Simulation summary

When wurtzite AlN co-doped with Mg (16.7% of cation sites) and Si (16.7% of cation sites) (biaxially strained (-2%) (0001) film, single Al$_{32}$Mg$_8$Si$_8$N$_{48}$ SQS, coherent polarization reversal through the layered hexagonal phase) is calculated with r2SCAN (remark: not checked against measurements), the energy barrier for polarization reversal is 575.5 meV per formula unit, the energy offset of the reversed-polarization state from the starting state, without dopant migration is 0.8 meV per formula unit and the switched charge density along c divided by two (P$_s$) is 143.7 μC/cm2. We ran r2SCAN+rVV10 on polar Pca2₁ ZrO$_2$ with cation-site fractions of 6.25% Mg and 12.5% Ta (zero stress, one Zr$_{26}$Ta$_4$Mg$_2$O$_{64}$ SQS supercell, coherent switching, oxygen moving across the cation planes, Pbcm pathway) (remark: not checked against measurements) and found that its energy barrier for polarization reversal is 137.6 meV per formula unit, its energy offset of the reversed-polarization state from the starting state, without dopant migration is 4.4 meV per formula unit and its switched charge density along c divided by two (P$_s$) is 69.2 μC/cm2. We ran PBEsol on wurtzite AlN co-doped with Mg (12.5% of cation sites) and Ge (12.5% of cation sites) (unstressed, one Al$_{36}$Mg$_6$Ge$_6$N$_{48}$ SQS, uniform polarity inversion across the flat-layer hexagonal state) (remark: not checked against measurements) and found that its energy barrier for polarization reversal is 203.2 meV per formula unit, its energy offset of the reversed-polarization state from the starting state, without dopant migration is -3.3 meV per formula unit and its switched charge density along c divided by two (P$_s$) is 132.1 μC/cm2. When wurtzite AlN with Be on 4.17% of the cation sites and Zr on 4.17% of the cation sites (stress-free, one quasi-random Al44Be2Zr2N48 cell, lowest unconstrained path found for polarization reversal in 48 formula units) is calculated with LDA (remark: not checked against measurements), the energy barrier for polarization reversal is 83.2 meV per formula unit. When HfO$_2$ (polar orthorhombic Pca2₁) doped with Gd on 6.25% of the cation sublattice and charge-balanced by vacancies on 1.56% of O sites (ε = -3% (biaxial), (111) film, Hf$_{30}$Gd$_2$O$_{63}$ SQS supercell, uniform P reversal, spacer and polar layers trading places) is calculated with r2SCAN+rVV10 (remark: not checked against measurements), the energy barrier for polarization reversal is 49.8 meV per formula unit, the energy offset of the reversed-polarization state from the starting state, without dopant migration is 20.0 meV per formula unit, the switched charge density along c divided by two (P$_s$) is 54.6 μC/cm2 and the P$_s$ along the film normal is 32.9 μC/cm2. We ran PBEsol on polar Pca2₁ ZrO$_2$ with cation-site fractions of 3.12% Mg and 3.12% Mo (unstressed, a single quasi-random Zr$_{30}$MgMoO$_{64}$ supercell, uniform P reversal in which polar and spacer layers trade places) (remark: not checked against measurements; another path to the same state is lower) and found that its energy barrier for polarization reversal is 86.3 meV per formula unit. When wurtzite AlN co-doped with Mg (16.7% of cation sites) and Ti (16.7% of cation sites) ((0001) film, +3% biaxial strain, one Al$_{32}$Mg$_8$Ti$_8$N$_{48}$ SQS, lowest-barrier unconstrained switching path found, 48 f.u.) is calculated with HSE06 on r2SCAN+rVV10 geometries (remark: not checked against measurements), the energy barrier for polarization reversal is 54.5 meV per formula unit. We ran r2SCAN on wurtzite AlN with Mg on 16.7% of the cation sites and Hf on 16.7% of the cation sites ((0001) film at -1% biaxial strain, one quasi-random Al32Mg8Hf8N48 cell, lowest unconstrained path found for polarization reversal in 48 formula units) (remark: not checked against measurements) and found that its energy barrier for polarization reversal is 66.8 meV per formula unit. When orthorhombic (oIII, Pca2_1) HfO$_2$ with 3.12% of its oxygen sites left vacant without charge compensation ((001) orientation, +2% equibiaxial strain, Hf$_{32}$O$_{62}$ simulation cell, homogeneous P reversal via polar/spacer layer role exchange) is calculated with LDA (remark: not checked against measurements), the energy barrier for polarization reversal is 41.6 meV per formula unit, the energy offset of the reversed-polarization state from the starting state, without dopant migration is 15.8 meV per formula unit and the switched charge density along c divided by two (P$_s$) is 52.3 μC/cm2. We ran PBEsol on HfO$_2$ (polar orthorhombic Pca2₁) doped with Y on 12.5% of the cation sublattice and charge-balanced by vacancies on 3.12% of O sites ((001) thin film, in-plane biaxial strain -2%, one Hf$_{28}$Y$_4$O$_{62}$ quasirandom supercell, homogeneous ferroelectric switching along the Pbcm path in which O²⁻ penetrates the cation planes) (remark: not checked against measurements) and found that its energy barrier for polarization reversal is 187.3 meV per formula unit, its energy offset of the reversed-polarization state from the starting state, without dopant migration is 21.3 meV per formula unit and its switched charge density along c divided by two (P$_s$) is 71.2 μC/cm2. We ran r2SCAN+rVV10 on S-substituted polar orthorhombic ZrO$_2$ (Pca2_1) with S on 6.25% of the anion sites (stress-free Zr$_{32}$O$_{60}$S$_4$ supercell, uniform ferroelectric switching through the tetragonal phase) (remark: not checked against measurements; the tetragonal structure is distorted) and found that its energy barrier for polarization reversal is 110.6 meV per formula unit, its energy offset of the reversed-polarization state from the starting state, without dopant migration is 0.0 meV per formula unit and its switched charge density along c divided by two (P$_s$) is 65.4 μC/cm2. We ran PBEsol on wurtzite Al0.75Sc0.25N with O on 6.25% of the anion sites and compensating vacancies on 2.08% of the cation sites ((0001) film at +2% biaxial strain, one quasi-random Al35Sc12N45O3 cell, lowest unconstrained path found for polarization reversal in 48 formula units) (remark: not checked against measurements) and found that its energy barrier for polarization reversal is 54.9 meV per formula unit. When orthorhombic (oIII, Pca2_1) Hf$_{0.75}$Zr$_{0.25}$O$_2$ with 6.25% of its oxygen sites left vacant without charge compensation (cell relaxed to zero stress, single Hf$_{24}$Zr$_8$O$_{60}$ SQS, lowest-energy polarization inversion path found with no imposed uniformity, 32 f.u.) is calculated with r2SCAN+rVV10 (remark: not checked against measurements; the saddle is unconfirmed; a path that begins at a vacancy wasn't tried), the energy barrier for polarization reversal is 59.2 meV per formula unit. When wurtzite AlN co-doped with Sr (4.17% of cation sites) and Zr (4.17% of cation sites) (unstressed, one Al$_{44}$Sr$_2$Zr$_2$N$_{48}$ SQS, uniform polarity inversion across the flat-layer hexagonal state) is calculated with LDA (remark: not checked against measurements), the energy barrier for polarization reversal is 199.3 meV per formula unit, the energy offset of the reversed-polarization state from the starting state, without dopant migration is 12.6 meV per formula unit and the switched charge density along c divided by two (P$_s$) is 128.9 μC/cm2. When wurtzite AlN co-doped with Mg (8.33% of cation sites) and Zr (8.33% of cation sites) (biaxially strained (+2%) (0001) film, single Al$_{40}$Mg$_4$Zr$_4$N$_{48}$ SQS, coherent polarization reversal through the layered hexagonal phase) is calculated with r2SCAN+rVV10 (remark: not checked against measurements), the energy barrier for polarization reversal is 194.4 meV per formula unit, the energy offset of the reversed-polarization state from the starting state, without dopant migration is 0.6 meV per formula unit and the switched charge density along c divided by two (P$_s$) is 112.7 μC/cm2. We ran r2SCAN on HfO$_2$ (polar orthorhombic Pca2₁) doped with Ba on 6.25% of the cation sublattice and charge-balanced by vacancies on 3.12% of O sites ((111) film, +2% biaxial strain, one Hf$_{30}$Ba$_2$O$_{62}$ SQS, lowest-barrier unconstrained switching path found, 32 f.u.) (remark: not checked against measurements) and found that its energy barrier for polarization reversal is 51.9 meV per formula unit. When wurtzite GaN co-doped with Mg (16.7% of cation sites) and Si (16.7% of cation sites) ((0001) film, +2% biaxial strain, one Ga$_{32}$Mg$_8$Si$_8$N$_{48}$ SQS, lowest-barrier unconstrained switching path found, 48 f.u.) is calculated with r2SCAN (remark: not checked against measurements), the energy barrier for polarization reversal is 90.4 meV per formula unit. When wurtzite GaN co-doped with Li (12.5% of cation sites) and P (12.5% of cation sites) (cell relaxed to zero stress, single Ga$_{36}$Li$_6$P$_6$N$_{48}$ SQS, lowest-energy polarization inversion path found with no imposed uniformity, 48 f.u.) is calculated with r2SCAN (remark: not checked against measurements), the energy barrier for polarization reversal is 82.9 meV per formula unit. We ran LDA on wurtzite GaN co-doped with Mg (8.33% of cation sites) and Si (8.33% of cation sites) (biaxially strained (0%) (0001) film, single Ga$_{40}$Mg$_4$Si$_4$N$_{48}$ SQS, coherent polarization reversal through the layered hexagonal phase) (remark: not checked against measurements) and found that its energy barrier for polarization reversal is 537.8 meV per formula unit, its energy offset of the reversed-polarization state from the starting state, without dopant migration is 2.1 meV per formula unit and its switched charge density along c divided by two (P$_s$) is 137.2 μC/cm2. We ran HSE06 on r2SCAN+rVV10 geometries on wurtzite GaN co-doped with Ca (12.5% of cation sites) and Ge (12.5% of cation sites) (cell relaxed to zero stress, single Ga$_{36}$Ca$_6$Ge$_6$N$_{48}$ SQS, lowest-energy polarization inversion path found with no imposed uniformity, 48 f.u.) (remark: not checked against measurements) and found that its energy barrier for polarization reversal is 75.9 meV per formula unit. We ran PBEsol on polar Pca2₁ ZrO$_2$ with cation-site fractions of 6.25% Sr and 12.5% Ta (zero stress, single Zr$_{26}$Ta$_4$Sr$_2$O$_{64}$ SQS, homogeneous polarization switching via the tetragonal phase) (remark: not checked against measurements; probably an upper bound; the tetragonal structure is distorted) and found that its energy barrier for polarization reversal is 29.1 meV per formula unit. When ZrO$_2$ (polar orthorhombic Pca2₁) doped with In on 6.25% of the cation sublattice and charge-balanced by vacancies on 1.56% of O sites ((111) thin film, in-plane biaxial strain 0%, one Zr$_{30}$In$_2$O$_{63}$ quasirandom supercell, homogeneous ferroelectric switching along the Pbcm path in which O²⁻ penetrates the cation planes) is calculated with r2SCAN (remark: not checked against measurements), the energy barrier for polarization reversal is 158.1 meV per formula unit, the energy offset of the reversed-polarization state from the starting state, without dopant migration is 11.0 meV per formula unit and the switched charge density along c divided by two (P$_s$) is 68.5 μC/cm2. We ran r2SCAN on polar Pca2₁ ZrO$_2$ with cation-site fractions of 12.5% Sc and 6.25% Mo (cell relaxed to zero stress, single Zr$_{26}$Sc$_4$Mo$_2$O$_{64}$ SQS, lowest-energy polarization inversion path found with no imposed uniformity, 32 f.u.) (remark: not checked against measurements) and found that its energy barrier for polarization reversal is 10.6 meV per formula unit. We ran PBEsol on wurtzite AlN co-doped with Ga (12.5% of cation sites) and La (12.5% of cation sites) (cell relaxed to zero stress, single Al$_{36}$Ga$_6$La$_6$N$_{48}$ SQS, lowest-energy polarization inversion path found with no imposed uniformity, 48 f.u.) (remark: not checked against measurements) and found that its energy barrier for polarization reversal is 49.3 meV per formula unit.